Computed values

Formula  Space group  Method  Result
tetragonal LiMgPd₂  P4/mmm  phonons alone in PBEsol, at 300 K  mean free path of electrons at 300 K 47.1 nm
AcCuOS  Cmme  the Bethe-Salpeter equation (on r2SCAN's bands)  binding energy of the lowest singlet exciton by the Bethe-Salpeter equation 0.228 eV; height of the first bright exciton above the lowest singlet 0.000 meV; separation of the lowest singlet from the first that isn't dark 0.000 meV
V2TcOs  Fm-3m  r2SCAN  density 11.93 g/cm³; energy above competing phases -15 meV/atom; cohesive energy 6.35 eV/atom; states at Fermi level 0.76 per eV per atom
trigonal Al₃B₄N  P3m1  r2SCAN  energy of formation -0.3 eV/atom
trigonal Ta₂CSb₂  P-3m1  r2SCAN+rVV10  spin polarisation of the current, negative for the minority spin 0.0 %; root-mean-square Fermi velocity 7.16 10⁵ m/s; lowest plasma frequency of any direction 1.31 eV; resistivity times mean free path 13.9 10⁻¹⁶ Ω m²; resistivity times mean free path, along the best axis 9.5 10⁻¹⁶ Ω m²; resistivity times mean free path, along the worst axis 198.1 10⁻¹⁶ Ω m²
rhombohedral YZnAsO  R-3m  r2SCAN  volume 17 Å³/atom
tetragonal CaYAlO₄  I4mm  r2SCAN+rVV10  net moment 0.0 μB/atom
orthorhombic BeUO₄  Cmcm  r2SCAN  energy of formation -3.1 eV/atom